First-principles data

Within ωB97X-D3(BJ), the gas-phase formation of BCl2CH3 and Al(CH3)2Cl from BCl3 and Al(CH3)3 via ligand exchange is found to have a reaction entropy at 298 K and 1 bar of 15.1 J/(mol K) and a zero-point contribution to the reaction enthalpy of 5.3 kJ/mol. Within HSE06 + Boltzmann transport with a constant mean free path, Nb4B3C2 in Cmcm (r2SCAN structure, axes c < a < b) (remark: the same calculation in r2SCAN missed its lab check; so anisotropic that a polycrystal's value can lie far from the mean) is found to have an apparent carrier density from the size of the mean Hall coefficient at 295 K of 1.18 ×10²² cm⁻³ and a Hall mobility at 295 K per nm of mean free path of 2.46 cm²/(V s).